formula	case	method	remark	ΔE_sub [eV]
Nb2 Se6 Ti1	As_{Se} defect (next to 1 Nb and 2 Ti) in a sheet, substitution level 1/18	r2SCAN-L	doubtful: it includes the strain energy of another functional's geometry	1.23